Calculations on an O atom (neighbours Ga at 1.84 Å (which has 4 O), In at 2.08 Å (5 O), In at 2.13 Å (5 O)) in low-density non-crystalline InGaZnO4 (mass density 4.75 g/cm³) (defect-free, quenched sample 4, 1 eV broadening, energy scale calibrated to ZnO's measured peak) with r2SCAN with a full core hole (remark: not checked against measurements; a learned potential made the glass) yield an O K-edge absorption intensity at the top of peak 1 of 3 (as a cross section) of 0.90 Mb, an oxygen K-edge photoabsorption cross section at peak 2 of 3 of 0.83 Mb and an O K-edge NEXAFS cross section at the 3rd of 3 maxima of 0.39 Mb.